Simulation summary

compound & case & functional & remark & result \\
\hline
free-standing 2H-MoSe$_{2}$ ML with Hf at one Mo site and an H atom adsorbed beside it & - & HSE06 & the same atoms are lower as another defect; such sites, shapes and spins missed their lab check & nearest-neighbour Hf–H distance in charge state +1 2.08 Å; Bader net charge on hafnium in charge state +1 1.86 e; nearest-neighbour H–Se distance in charge state +1 1.56 Å; Bader net charge on hydrogen in charge state +1 -0.09 e; total spin magnetisation (q = 0) 1 μ_B; nearest-neighbour Hf–H distance in charge state 0 2.06 Å \\
aqueous oxidation of the Si(OH)-Si back bond at a corner site of an H-capped Si10 cluster modelling silicon (111), by H$_{2}$O$_{2}$ with HCl & 3 further explicit waters, etchant at 1 mol/L, its parts already together, multistep oxidation & LC-ωPBE-D3(BJ)/SMD//B3LYP-D4 & this method missed its lab check & ΔG‡ at 25 °C (maximum rise in G from the reactants or any prior minimum) 135.5 kJ/mol; log10 of the Eyring rate constant per bond (s⁻¹) at 25 °C and 1 M preassociated etchant -11.0 \\
bare AlN(10-10) & C atom (bonded to 2 F, and to N and Al of the surface) of intact adsorbed CF2, coverage 1.08 per nm² & PBEsol ΔSCF on r²SCAN+rVV10 geometries & its lab check passed, but had no case like this; at best metastable, as a reacted form is lower & C 1s BE (vs. E$_{vac}$ of the adsorbate-free surface, one-point calibration to experiment) 293.21 eV \\
amorphous LaAlO$_{3}$ network & reaction Al-O + H2O → Al-OH + H-O of one molecule with one Al-O bond, at one 1.75 Å bond picked as typical, with the attacked Al bonded to 4 O, and the leaving O to 2 Al and 2 La at angles of 85°, 121° and 126° to the bond & PBE0-D3(BJ) on r²SCAN+rVV10 geometries & barely checked against measurements; a learned potential made the glass; other bonds change too; probably about 0.2 eV too low, to judge by coupled cluster on molecules; the search is unsure in glasses with a metal & energy of the activated complex relative to the free gas and the bare glass 1.12 eV \\
amorphous In-Ga-Zn-O (In:Ga:Zn = 3:1:1) & In atom (with a share of the trapped electrons; neighbours O at 2.01, 2.15, 2.17 and 2.36 Å; nearest metal Ga at 2.63 Å; 1.63 Å from the defect) at an O vacancy with one H 4.0 Å away (charge -1; as H on metal; the missing O was bonded to 2 In and 2 Zn; the metals nearest to the vacant site are Ga at 1.6 Å, In at 1.6 Å, Zn at 2.1 Å, Ga at 3.2 Å and Zn at 3.4 Å) & r²SCAN & not checked against measurements; a learned potential made the glass; it may ionize in a larger cell; metals trap two of the electrons, and in HSE06 such forms are almost never as stable as charge +1; without the cell's charged background, about 0.2 eV higher per unit of positive charge; with the core hole its sign may differ & In 1s BE shift (initial state only) vs. mean In BE of the defect-free film -0.33 eV; initial-state In 1s core-level shift (CLS) from the same atom's binding energy in the pristine structure -0.30 eV \\
clean Al(111) & ordered monolayer of the phosphonic acid C11H25O3P (R-PO(OH)2 → RPO3H* + ½ H2, R = undecyl), 4.15 molecules per nm², 2 per cell & rev-vdW-DF2 & not checked against measurements; a thicker slab binds a little more weakly & reaction energy per molecule relative to the uncoated surface and gas-phase molecules (negative = favorable) -3.34 eV; reaction energy per unit area relative to the uncoated surface and gas-phase molecules (negative = favorable) -13.9 eV/nm² \\
the gas-phase ligand exchange HfF4 + SiH2I2 → HfF3I + SiH2FI & - & CCSD(T)//ωB97X-D3(BJ) & not checked against measurements; its basis overbinds saddles with such heavy atoms, so the barrier is probably too low & activation enthalpy ΔH‡ at 298 K for the singlet pathway from isolated reactants 32.9 kJ/mol \\
clean Ir(111) & C atom (in C8H20N2Si; bonded to N and 3 C; C-N 1.49 Å, C-C 1.53 Å) of reacted SiH2(NHtBu)2 (split into C8H20N2Si (on Ir) and 2 × H (on Ir)), coverage 0.63 per nm² & r²SCAN on r²SCAN+rVV10 geometries & other products may be lower & ground-state QTAIM charge of C 0.41 e \\
O vacancy near the SiO$_{2}$/Al$_{0.25}$Ga$_{0.75}$N interface, polar faces of Al$_{0.25}$Ga$_{0.75}$N & 1.4 Å into the amorphous SiO2 from interface 1, the metal face, (0001), of Al0.25Ga0.75N against SiO2, total charge +1, reaction: H in the O vacancy → the vacancy + H on a nearby anion & r²SCAN & one path at one site in one model; the products have a lower arrangement; not checked against measurements & activation energy of the reverse reaction 1.68 eV; energy difference between final and initial states, E$_{f}$ − E$_{i}$ 1.22 eV \\
monoclinic (P21/c) HfO2 with C on 3.12% of the anion sites and compensating vacancies on 3.12% of the O sites & stress-free, Hf32C2O60 cell & HSE06 & not checked against measurements & short lattice constant of the pseudocubic cell 5.147 Å; intermediate pseudo-cubic cell parameter 5.180 Å; longest pseudocubic lattice parameter 5.321 Å \\
GaAs & Zn$_{Ga}$–As$_{Ga}$ pair, charge -1, atom: As with 4 As at 2.53 to 2.61 Å, part of the defect & HSE06 ΔSCF on r²SCAN geometries & such values missed their lab check; one k-point can split like atoms by about 0.3 eV & As 3d core-level shift relative to the perfect crystal 0.56 eV \\
gaseous ScCp2H & name: bis(cyclopentadienyl)hydridoscandium & G0W0@ωB97X-D3(BJ)//ωB97X-D3(BJ) & not checked against measurements & IE of occupied level 7, numbered from the top with degenerate levels merged 13.2 eV; IE of occupied level 8, numbered from the top with degenerate levels merged 13.6 eV; IE of occupied level 9, numbered from the top with degenerate levels merged 13.8 eV; IE of occupied level 10, numbered from the top with degenerate levels merged 17.5 eV; IE of occupied level 11, numbered from the top with degenerate levels merged 18.0 eV; IE of occupied level 12, numbered from the top with degenerate levels merged 22.5 eV \\